DFT-r2SCAN run on Mg3NF3 (space group Pm-3m) finished: shear modulus μ = 92.4 GPa, Young's modulus = 220 GPa, Poisson's ratio = 0.19, D_calc = 3.21 g/cc, bulk modulus = 120 GPa, A_U = 0.01 [experimental value: density = 3.18 g/cm³ (cubic, X-ray density, powder X-ray diffraction)]
DFT-r2SCAN run on BaCa5Mg6 (space group Cmmm) finished: shear modulus μ = 13.5 GPa, Young's modulus = 34.2 GPa, Poisson's ratio = 0.26, D_calc = 2.03 g/cc, bulk modulus = 23.9 GPa, A_U = 3.1
DFT-r2SCAN run on MgCu4Zn8 (space group I4/mmm) finished: shear modulus μ = 50.3 GPa, Young's modulus = 131 GPa, Poisson's ratio = 0.30, D_calc = 7.40 g/cc, bulk modulus = 108 GPa, A_U = 0.86
DFT-r2SCAN run on Pd12PtAu3 (space group P4/mmm) finished: shear modulus μ = 49.3 GPa, Young's modulus = 136 GPa, Poisson's ratio = 0.38, D_calc = 13.9 g/cc, bulk modulus = 181 GPa, A_U = 1.0